First-principles data

MgAg2F4 (I4/mmm), gap: HSE06, wavelength: 589, thickness: 500 by an independent-particle absorption spectrum with spin-orbit coupling (PBE, with HSE06's shift) => constringence including spin-orbit effects 37.5